Simulation summary

crystal	system	method	remark	change in electron Schottky barrier height on polarization reversal (P away from minus toward the electrode) [eV]
(001)-oriented SrIrO3/P4mm-PbZr0.5Ti0.5O3/SrIrO3 heterostructure with SrO-terminated electrodes under short-circuit boundary conditions	17 cation planes thick, ending in (Zr,Ti)O2, ordered alloy, cubic perovskite SrIrO3 strained to fit the film, abrupt single-domain model	PBEsol on r²SCAN+rVV10 geometries	the same calculation in r2SCAN+rVV10 missed its lab check; sensitive to spin; a band edge is near the Fermi level in r2SCAN+rVV10, so carriers may spill into the film; includes any change in the interface's bonding	1.92